Calculated properties

## Fe₅Co₃B₄ (Cm), Mn_Fe defect (site 4 of 5), substituted fraction x = 1/15
HSE06 results
remark: doubtful: it includes the strain energy of another functional's geometry
ΔE_sub: 0.39 eV

## CuPN2 (I-42d), Sn substituting for Cu, 1 in 8
HSE06 results
remark: doubtful: it includes the strain energy of another functional's geometry
ΔE_sub: 5.41 eV

## perovskite YGaO3 (Pnma), Sr substituting for Y, 1 in 8
PBEsol results
ΔE_sub: 4.32 eV

## Sc5As2Se2 (Cmce), V substituting for Sc (next to 4 As and 2 Se), 1 in 20
PBEsol results
ΔE_sub: 1.34 eV

## Sc₅Hf₃N₈ (R-3m), S_N defect (next to 3 Hf and 3 Sc), substituted fraction x = 1/16
MACE-MPA-0 (machine-learned potential) results
ΔE_sub: 2.33 eV

## NbO (Pm-3m), Cl substituting for O, 1 in 12
LDA results
remark: doubtful: it includes the strain energy of another functional's geometry
ΔE_sub: 5.28 eV

## TiCoSi (P-62m), Nb substituting for Ti, 1 in 9
PET-OMAD-S (machine-learned potential) results
ΔE_sub: 0.44 eV

## cubic perovskite BaSnO₃, Ce_Ba defect, substituted fraction x = 1/8
PBEsol results
remark: doubtful
ΔE_sub: 0.18 eV

## CrHfAs₂ (P-3m1), vanadium dopant on a hafnium site, substituted fraction x = 1/8
PET-OMat-S (machine-learned potential) results
ΔE_sub: 1.46 eV

## Sr₂Au₃AgAl₄ (C222), Zn_Al defect (site 3 of 3), substituted fraction x = 1/12
r2SCAN+SOC results
remark: doubtful: it includes the strain energy of another functional's geometry
ΔE_sub: 0.31 eV

## Ba₃Mg₄Zn₄ (I-42m), Sr_Ba defect, substituted fraction x = 1/9
PBEsol results
ΔE_sub: 0.06 eV

## LaPtAs (P-6m2), Ba_La defect, substituted fraction x = 1/12
PBEsol results
ΔE_sub: 1.11 eV

## ZnIn₂SnAs₄ (I-42m), Ga_Zn defect, substituted fraction x = 1/4
r2SCAN+SOC results
remark: doubtful: it includes the strain energy of another functional's geometry
ΔE_sub: 0.48 eV

## Pd₂AuBi (Fm-3m), Pb_Bi defect, substituted fraction x = 1/8
vdW-DF3-opt1 results
remark: doubtful: it includes the strain energy of another functional's geometry
ΔE_sub: -0.18 eV

## Mo₅Si₃ (C2/c), Zr_Mo defect (6-fold site), substituted fraction x = 1/20
MS-PBEl results
remark: doubtful: it includes the strain energy of another functional's geometry
ΔE_sub: 0.14 eV

## NbVMo₆ (P4/mmm), Ti_Mo defect (site 2 of 3), substituted fraction x = 1/24
r2SCAN+SOC results
ΔE_sub: -0.24 eV